Pt<sub>2</sub>Si (103) in #139, outer planes as cut: Pt/Pt/Si/Pt at depths of 0.0/0.9/1.3/1.8 Å, axes: 4.0 × 4.0 × 6.0 Å by optB88-vdW//rev-vdW-DF2 (remark: not checked against measurements) → surface energy (at mid-range chemical potentials) 1.8 J/m2
Ir in #225, self-supporting film (orientation (111), thickness 1.78 nm), 8 atomic layers thick, top surface covered by an ordered fluorine overlayer at 7.8 atoms nm⁻² by PBEsol + non-self-consistent spin-orbit coupling on rescaled r²SCAN geometries → density of states at the Fermi level (per atom of the conductor) 0.947 states/(eV atom)
aqueous cleavage of the Si-Si bond of SiH3-SiH3 (a cluster model of silicon) by HO2⁻ (keeping its O-O bond), plus 3 explicit H2O, etchant conc. 1 M, proceeding associatively by B3LYP-D4/C-PCM (remark: this method missed its lab check) → Gibbs energy rise at 25 °C (between the two points that set ωB97M-V's barrier) 67.4 kJ/mol
CH<sub>3</sub>CO_ads → CH<sub>3</sub>C_ads + O_ads on aluminum-terminated RuAl(100) by r²SCAN+rVV10//rev-vdW-DF2 (remark: the same calculation in rev-vdW-DF2 missed its lab check) → activation barrier from the adsorbed reactant 0.79 eV
gas-phase reaction MoO2Br2 + SiH3OH → MoO2(OSiH3)Br + HBr, second reactant: a molecular model of a lone silanol, in its smallest model; surface modeled: silica by transition-state theory with Eckart tunneling on r²SCAN-D4//ωB97X-D3(BJ) (remark: not checked against measurements) → log10 of the rate constant in cm³ molecule⁻¹ s⁻¹ (100 °C, high-pressure limit) -18.8, log10 of the rate constant in cm³ molecule⁻¹ s⁻¹ (200 °C, high-pressure limit) -17.9, log10 of the rate constant in cm³ molecule⁻¹ s⁻¹ (300 °C, high-pressure limit) -17.4, log10 of the rate constant in cm³ molecule⁻¹ s⁻¹ (400 °C, high-pressure limit) -16.9
Si-substituted HfO<sub>2</sub> with the tetragonal P42/nmc structure and an Si cation fraction of 6.25%, in-plane cell vectors of the polar phase's (001) plane scaled by -2% biaxial strain, own orientation of lowest energy, one special quasi-random Hf<sub>30</sub>Si<sub>2</sub>O<sub>64</sub> cell by PBEsol (remark: the same calculation in r2SCAN+rVV10 missed its lab check; the tetragonal cell is distorted, and is tetragonal only on average) → energy relative to the polar Pca21 film -25.3 meV per formula unit
hydroxylated α-Al2O3(0001), with 15.3 bridging OH per nm², surface O atom (bonded to 2 Al, and to Hf of the adsorbate; accepting an H bond from O; level with the adsorbate-free surface's top heavy atom) beside the adsorbed product of the step O-H* + HfBr4 → O-HfBr3* + HBr, coverage 0.73 per nm² by r²SCAN ΔSCF on r²SCAN+rVV10 geometries (remark: its lab check passed, but had no case like this; the product may have lower forms) → core-level O 1s binding energy (from the vacuum level of the adsorbate-free surface, calibrated to one measured line) 534.15 eV, core-level O 1s binding-energy shift (relative to the substrate's own line) -0.09 eV, initial-state part of the O 1s shift (relative to the substrate's own line) 0.21 eV, final-state (screening) part of the O 1s shift (relative to the substrate's own line) -0.30 eV
O on N's site in a stack of amorphous ZrO2 between TiN(001) electrodes with 5.2 more O per nm², 4.3 Å inside the electrode from interface 1, at a site bonded to 6 Ti, 8.6×10¹³ per cm² by r2SCAN (remark: one site in one model; not checked against measurements) → formation energy at the electrode's Fermi level (against O2 molecules and N2 molecules) -1.55 eV
conversion of surface-bound cyclo[C(CHCH)CHCHCHCH] to cyclo[C(CHC)CHCHCHCH] by O adatoms, with OH* as co-product, on Ni(111) by RPBE//rev-vdW-DF2 (remark: not checked against measurements) → reaction energy (each species adsorbed separately) 0.20 eV
the reaction HF* → F* + H* on Si-terminated Mo5Si3(110) by r²SCAN+rVV10//rev-vdW-DF2 (remark: the same calculation in rev-vdW-DF2 missed its lab check) → activation barrier from the adsorbed reactant 0.33 eV, energy of the transition state relative to the gas-phase reactant 0.11 eV
Σ9 (111)/(-1-15)[1-10] asymmetric tilt grain boundary in rock-salt ZrN by r²SCAN + Landauer transport (remark: this method missed its lab check on pure metals' clean boundaries; may not be converged) → specific resistance 1.71 fΩ m², mean electron reflection probability (incident from the (111) grain) 67.1 %, mean electron reflection probability (incident from the (-1-15) grain) 64.6 %, Landauer conductance per area 0.3845 ×10¹⁵ S/m²
hcp Ru (21-31) twin boundary, H segregant, 0.93 nm² per solute atom by r2SCAN (remark: not checked against measurements; the host has moments that may be an artifact) → free-surface segregation energy from an interstitial site in bulk Ru (negative if bound) (solute at its most stable site on either fracture surface) -0.99 eV
beta-Ga<sub>2</sub>O<sub>3</sub> in #12, Al substitutional on Ga next to an O self-interstitial, charge -1, spin 1/2, on the Ga site with 6 O at a mean 2.00 Å, about C1 symmetry, nucleus: O with 1 Al at 1.81 Å and 2 Ga at 1.88 to 1.93 Å, 2.12 Å from the atom with the most spin by HSE06 (remark: this charge is never the stable one) → isotropic ¹⁷O hyperfine coupling a -57.4 MHz, axial ¹⁷O hyperfine coupling b (A∥ = a + 2b) -31.2 MHz, quadrupole coupling eQVzz/h of ¹⁷O 2.95 MHz, field-gradient asymmetry η 0.26, net spin on the atom (in its Voronoi cell) 0.171 electrons, net s spin on the atom (in its PAW sphere) 0.008 electrons
amorphous InGaZnO<sub>4</sub> cooled from the melt at 270 K/ps, O atom (bonded to 2 Ga and 1 Zn; 3.53 Å from the defect) at interstitial H (charge -1; as a hydroxyl; nearest metals In at 2.7 Å, In at 2.8 Å, Ga at 3.2 Å, In at 3.5 Å and Zn at 3.5 Å) by r2SCAN (remark: such values missed their lab check; a learned potential made the glass; it may ionize in a larger cell; metals trap two of the electrons, and in HSE06 such forms are almost never as stable as charge +1) → quadrupole coupling C_Q of ¹⁷O 4.75 MHz, field-gradient asymmetry η 0.69
Cu in #225, F adatom on the (111) surface, F adsorbed at a mid-terrace hcp site, coordinated to 3 terrace Cu atoms, on unreconstructed stepped (557) with 12.4 Å terraces and close-packed, square-microfacet A steps, one F every 7.6 Å along the step direction by PBEsol → height above the unrelaxed terrace 1.45 Å, shortest F-Cu distance 2.08 Å
gas-phase dissociation TiCp(NMe2)⁺ (rearranged) → TiCp⁺ + NMe2 by ωB97M-V//ωB97X-D3(BJ) (remark: not checked against measurements) → dissociation energy at 0 K 3.47 eV